Computed values

Q: What does r2SCAN give for an O atom (bonded to 1 In and 2 Ga; 3.31 Å from the defect) at an O vacancy holding two H (charge +2; as one H on metal and a hydroxyl; the missing O was bonded to 3 Ga; nearest metals Ga at 1.8 Å, Ga at 2.3 Å, Ga at 2.7 Å, Ga at 3.0 Å and Ga at 3.0 Å) in amorphous indium-gallium oxide (1:2 In:Ga) (remark: such values missed their lab check; a learned potential made the glass)?
A: The quadrupole coupling C_Q of ¹⁷O is 4.67 MHz and the field-gradient asymmetry η is 0.26.

Task: estimate the r2SCAN result for the S_N substitutional at a three-Ga-backed N dangling-bond site near the Al2O3/GaN(0001) interface (1.2 Å into the GaN from interface 2, the N face, (000-1), of GaN against Al2O3) (remark: one site in one model; shallow levels aren't counted).
Answer: stable charge across the gap of GaN 0.00 e

Task: estimate the HSE06-D3(BJ)//r2SCAN+rVV10 with a CCSD(T) cluster correction result for the etch step (*O)3Si(OH) + HCl(g) → (*O)2SiCl(OH) + *OH (HCl breaking the Si-O back bond) on a-SiO2 with a free-OH surface coverage of 1.4 groups/nm² (at the Si that starts bonded to O at 1.62, O at 1.63, O at 1.65 and O at 1.66 Å, whose 1.66 Å bond breaks, 1.45 nm² cell) (remark: not checked against measurements; one patch of a glass that a learned potential made; one site of one small amorphous model; the surface is metastable, as it has a lower form).
Answer: adsorption energy before reaction (negative if bound) -0.37 eV and reaction energy (from the separated reactants to the product) -1.34 eV

Q: What does RPBE on r2SCAN geometries give for one impact of a neutral 25 eV Cl atom on Si(100)-2×1 fully covered by F-Si-Si-F dimers (incident along the normal, aimed at a point 0.1 Å from the highest Si atom, on a line that passes 0.59 Å from F 1.5 Å above the top and 0.10 Å from Si at the top, slab at 0 K) (remark: not checked against measurements; one trajectory, not a mean)?
A: The lasting energy change (of the relaxed slab holding the Cl and whatever left it, at rest, over the untouched slab and the free projectile) is 1.73 eV.

Q: What does r2SCAN give for Ga migration by the vacancy mechanism in OsAl (space group Pm-3m) (on Al's site, paired with a vacancy of Al) (remark: not checked against measurements; in the lowest pair an atom of Os has filled the Al vacancy and left its own site empty)?
A: The solute-vacancy binding energy (positive if they attract) is 0.21 eV.

Task: estimate the HSE06 result for the Li–Li complex (Li_Mg–Li_Mg) in rock-salt magnesia (in its lowest form at each charge) (remark: the pair may not be bound; not checked against measurements).
Answer: change in formation energy at a hydrostatic volume change of -1.5% (charge -2, Fermi level at the valence band top) 32 meV, change in formation energy at a hydrostatic volume change of +1.5% (charge -2, Fermi level at the valence band top) -38 meV, change in formation energy at -2% biaxial strain in the (001) plane in the most favourable orientation (charge -2, Fermi level at the valence band top) -96 meV, change in formation energy at +2% biaxial strain in the (001) plane in the most favourable orientation (charge -2, Fermi level at the valence band top) -174 meV, change in formation energy at -1% strain under uniaxial stress along [110] in the most favourable orientation (charge -2, Fermi level at the valence band top) -56 meV and change in formation energy at +1% strain under uniaxial stress along [110] in the most favourable orientation (charge -2, Fermi level at the valence band top) -112 meV

Q: What does PBEsol give for germanium and titanium co-doped tetragonal-phase ZrO2 (P42/nmc), at 3.12% and 3.12% of cation sites, respectively (stress-free, one quasi-random Zr30GeTiO64 cell) (remark: the same calculation in r2SCAN+rVV10 missed its lab check)?
A: The energy relative to the polar Pca21 phase is -0.5 meV per formula unit.

Q: What does r2SCAN+rVV10 give for the reaction W-O + HF → W-F + H-O of one molecule with one W-O bond in WO3 in the amorphous state (at one 1.76 Å bond picked for a low product, with the attacked W bonded to 5 O, and the leaving O to 2 W at an angle of 126° to the bond) (remark: a learned potential made the glass; its cells are open ones, with large voids; the molecule falls apart with no barrier)?
A: The theoretical gap of the cell at Γ (in the product) is 2.56 eV.

Q: What does HISS + transition-state theory with a kT/h prefactor give for an O vacancy close to the o-Hf0.5Zr0.5O2(100)/a-Al2O3 heterointerface (5.9 Å into the orthorhombic Hf0.5Zr0.5O2 from interface 1, total charge +1, reaction: H in the O vacancy → the vacancy + H on a nearby anion) (remark: one path at one site in one model; not checked against measurements)?
A: The log10 of the zero-point-corrected forward rate per second (at 125 °C) is -26.2 and the log10 of the zero-point-corrected forward rate per second (at 400 °C) is -10.0.

Task: estimate the LAK on r2SCAN geometries result for an In atom (bonded to 5 O; 3.94 Å from the defect) at an O vacancy with one H 2.1 Å away (charge -1; as H on metal; the missing O was bonded to 2 In, 1 Ga and 1 Zn; the metals nearest to the vacant site are In at 1.3 Å, In at 2.1 Å, Ga at 2.3 Å, Zn at 2.7 Å and Ga at 3.4 Å) in amorphous InGaZnO4 (cooled at 3 K/ps) (remark: such values missed their lab check, which had only other elements; a learned potential made the glass; metals trap two of the electrons, and in HSE06 such forms are almost never as stable as charge +1).
Answer: quadrupole coupling C_Q of ¹¹⁵In 165 MHz

Task: estimate the LAK on r2SCAN geometries result for a Zn atom (bonded to 4 O; 3.20 Å from the defect) at interstitial H (charge -1; as H on metal; nearest metals Zn at 1.6 Å, Zn at 1.8 Å, Ga at 2.9 Å, Zn at 3.2 Å and Zn at 3.3 Å) in amorphous gallium-zinc oxide (1:1 Ga:Zn) (remark: such values missed their lab check; a learned potential made the glass; usually not the lowest form at this charge).
Answer: quadrupole coupling C_Q of ⁶⁷Zn 18.2 MHz

Q: What does BEEF-vdW + harmonic transition-state theory on rescaled rev-vdW-DF2 geometries and vibrations give for nitrogen ingress at the (110) face of niobium (1.6 N atoms/nm², from its most stable site up to 2.15 Å deep to that 2.15 to 4.3 Å deep) (remark: the same calculation in rev-vdW-DF2 missed its lab check)?
A: The log10 of the rate constant in s⁻¹ (200 °C) is -2.2, the log10 of the rate constant in s⁻¹ (300 °C) is 0.4 and the log10 of the rate constant in s⁻¹ (400 °C) is 2.3.

Task: estimate the r2SCAN+rVV10 result for the removal of one surface atom as SiCl4(g) on rearranged form of bare β-Si3N4(0001), after adsorbing 12.0 Cl per nm² (1.50 nm² cell) (remark: not checked against measurements; a rebuilt layer, which a real surface needn't reach; an upper bound).
Answer: removal energy (at the easiest site found, with any ligands taken from the surface) 3.60 eV

Task: estimate the LAK on r2SCAN geometries result for an O atom (bonded to 1 In and 3 Zn; 2.28 Å from the defect) at an O vacancy (charge +2; the missing O was bonded to 4 Zn; nearest metals Zn at 1.5 Å, Zn at 1.9 Å, Zn at 2.8 Å, Zn at 2.9 Å and Zn at 3.0 Å) in amorphous In-Zn oxide (In:Zn = 1:3) (remark: such values missed their lab check; a learned potential made the glass; includes a lasting rearrangement of the glass; the sign means little, as η is near 1).
Answer: quadrupole coupling C_Q of ¹⁷O -3.43 MHz

Task: estimate the PBEsol on r2SCAN geometries result for a substitutional Be dopant (Be_Ir) in cubic iridium (Ir) (space group Fm-3m) (remark: not checked against measurements).
Answer: solution energy (against bulk Be) -0.28 eV

Task: estimate the DD-r2SCAN result for Hf on Al's site next to Mg on Al's site in theta-Al2O3 (space group C2/m) (in its lowest form at each charge) (remark: not checked against measurements).
Answer: relaxation volume (charge +1, Fermi level at the valence band top) 17.1 Å³ and relaxation volume (charge +1, Fermi level at the conduction band bottom) 24.3 Å³

Q: What does PBE0-D3(BJ)//ωB97X-D3(BJ) give for RhH(CO)4 + GeH2 → Rh(GeH3)(CO)4 (insertion, gas phase) (remark: the same calculation in ωB97M-V missed its lab check on transition metals' reaction enthalpies)?
A: The reaction enthalpy at 298 K is -222.5 kJ/mol.

Task: estimate the LDA on PBEsol geometries result for oxygen atoms inserted at random interstitial positions in cubic trinickel aluminide (Ni3Al) (space group Pm-3m) (5.8 per 100 lattice sites, begun with parallel moments) (remark: any ferromagnetism of this host is weak, and may not be real).
Answer: density of states at the Fermi level 1.1 states/(eV atom)

Task: estimate the HSE06 result for Se at the site of a nitrogen dangling bond with three Ga neighbours, near the interface of Si3N4 grown on the polar faces of GaN (1.1 Å into the GaN from interface 2, the N face, (000-1), of GaN against Si3N4) (remark: one site in one model; a metastable level; the carrier is trapped on other atoms nearby; this method missed its lab check).
Answer: transition level above valence band of GaN (+1/0) 1.25 eV

Q: What does HISS + one-dimensional multiphonon theory with HSE06 coupling give for a substitutional W dopant (W_C) in diamond (carbon) (net spin 0 μB at charge +2 and 1 μB at charge +1) (remark: such values missed their lab check badly, and real capture can be far faster)?
A: The direct multiphonon capture cross-section at 300 K (hole capture at charge +1) is 4.9e-22 cm².

Task: estimate the HSE06-D3(BJ)//r2SCAN+rVV10 with a ωB97M-V cluster correction result for the reaction H* + H* → H2(g) (recombinative desorption) at neighbouring atoms of two dimers in one row (Ge-H and Si-H) on H-covered Ge(001)-2×1 (2.56 nm² cell) (remark: r2SCAN+rVV10 missed its lab check on barriers).
Answer: activation barrier 2.51 eV and overall barrier (largest rise from any state to a later one, desorption included) 2.51 eV

Q: What does HSE06 on r2SCAN geometries give for cubic silicon carbide (SiC) (space group F-43m) (in tension along [210], other stresses relaxed) (remark: the same calculation in r2SCAN missed its lab check)?
A: The ideal tensile strength (estimated at r2SCAN's peak strain) is 63.9 GPa.

Q: What does r2SCAN give for an Au-for-Ti substitution (Au_Ti) in cubic STO (space group Pm-3m) (remark: this charge state isn't settled)?
A: The Bader charge of the Au atom (defect charge -1) is 1.27 e.

Task: estimate the LAK ΔSCF on r2SCAN geometries result for an O atom (neighbours Ga at 1.80 Å (which has 4 O), Ga at 2.00 Å (5 O), In at 2.15 Å (6 O); 3.67 Å from the defect) at an O vacancy holding one H (charge -1; as H on metal; the missing O was bonded to 1 In, 2 Ga and 1 Zn; nearest metals Ga at 1.7 Å, Zn at 2.1 Å, In at 2.3 Å, Ga at 2.6 Å and Ga at 3.4 Å) in amorphous 1:4:1 indium-gallium-zinc oxide (remark: not checked against measurements; a learned potential made the glass; metals trap two of the electrons, and in HSE06 such forms are almost never as stable as charge +1; includes a lasting rearrangement of the glass; without the cell's charged background, about 0.2 eV higher per unit of positive charge).
Answer: core-level O 1s binding-energy shift (relative to its element's mean in the defect-free film) -0.51 eV

Q: What does optB88-vdW//rev-vdW-DF2 give for N2H4(ad) → 2 NH2(ad) on Mo(321) (CH2CHCH2 precoverage: 2.7 nm⁻²) (1.11 nm² cell) (remark: the same calculation in rev-vdW-DF2 missed its lab check on clean surfaces' barriers; any barrier to entering the layer is left out)?
A: The energy of the transition state relative to the gas-phase reactant is -1.23 eV.

Task: estimate the r2SCAN result for the recoil ejection of Al(NH2) from the surface of NH2/H-terminated AlN(10-10) surface, with one NH2 atop every topmost Al and one H atop every topmost N (kick along the outward normal to the group Al(NH2) as a whole, which has 3 Al-N bonds to the surface and whose Al lies 2.49 Å below the highest atom, 0.93 nm² cell at 0 K).
Answer: mean length of its Al-N bonds to the surface (before the kick) 1.90 Å, Al-N bond length within the group (before the kick) 1.83 Å, mean N-H bond length within the group (before the kick) 1.02 Å, total Bader charge of the group (before the kick) 1.61 e, Bader charge of the kicked Al (before the kick) 2.40 e and mean Bader charge of the N bonded to it (before the kick) -2.29 e

Task: estimate the HSE06 on r2SCAN geometries result for a Ga atom (bonded to 5 O at 1.86 to 2.04 Å) in amorphous gallium-zinc oxide (1:2 Ga:Zn) (defect-free, quenched sample 6) (remark: such values missed their lab check; a learned potential made the glass; the sign means little, as η is near 1).
Answer: quadrupole coupling C_Q of ⁷¹Ga -8.6 MHz

Q: What does HSE06 ΔSCF on r2SCAN+rVV10 geometries give for a Hf atom (in C4H13HfN2O; bonded to 2 N and O, and to 3 O of the surface) of the adsorbed product of the step O-Hf(NMe2)3* + H2O → O-Hf(NMe2)2(OH)* + HNMe2 (earlier: Hf(NMe2)4 binds at O-H and loses NMe2 as HNMe2) on hydroxylated m-HfO2(001) slab with 7.6 bridge-bonded OH per nm² of surface (coverage 0.95 per nm²) (remark: its lab check passed, but had no case like this; its calibration, in a metal, may not carry over; the product may have lower forms; less sure for a transition metal in a compound)?
A: The core-level Hf 4f7/2 binding energy (from the vacuum level of the adsorbate-free surface, calibrated to one measured line) is 20.78 eV.

Task: estimate the rev-vdW-DF2 result for the reaction TaCp(CO)3* → Ta(CO)3* + (Cp)* on N-terminated ε-TaN(10-11) (remark: this method missed its lab check).
Answer: activation barrier from the adsorbed reactant 0.30 eV

Task: estimate the transition-state theory on CCSD(T)//PBE0-D3(BJ) result for the gas-phase reaction IrHCl2 → IrCl + HCl (remark: not checked against measurements; the saddle lies below the separated products; spin-orbit coupling is treated only roughly; the program warned about an electronic state).
Answer: log10 of the high-pressure rate constant in s⁻¹ (200 °C) -9.7, log10 of the high-pressure rate constant in s⁻¹ (300 °C) -5.2 and log10 of the high-pressure rate constant in s⁻¹ (400 °C) -2.0

Task: estimate the r2SCAN result for an O vacancy holding one H in amorphous In-W-Zn oxide (In:W:Zn = 3:1:2) (remark: a learned potential made the glass; not checked against measurements; the RPA puts such levels lower in energy; single trapped electrons weren't searched, and may be lower in hybrids; at some sites another trap is over 1 eV lower).
Answer: standard deviation over sites of the transition level (+1/-1) 0.29 eV and standard deviation over sites of the transition level (+1/-1, after any downhill hop at each charge) 0.31 eV

Q: What does PBE0-D3(BJ)//ωB97X-D3(BJ) give for the bimolecular gas-phase addition step NH3 + CrO2Cl2 → Cr(NH2O)(OH)Cl2 (remark: not checked against measurements; part of the path wasn't followed, so the barrier may be higher)?
A: The transition-state enthalpy at 298 K (relative to the separated reactants, triplet path, step 2 of 2) is -0.9 kJ/mol.